Calculated properties

Task: estimate the DFT (LDA) result for Al substituting for Si (next to 3 C) in GeSi3C3Sn [P3m1] (1 in 12) (remark: doubtful: it includes the strain energy of another functional's geometry).
Answer: substitution energy E_sub -1.3 eV

In experiments on AlN (P63mc), the ionisation energy is 9.5 eV (air-exposed epitaxial film, unchanged after sputter and anneal, synchrotron ARUPS).
Q: What does DFT (r2SCAN) give for cubic AlN (110) [F-43m, cubic] (7.8 Å film)?
A: The ionization potential is 5.6 eV.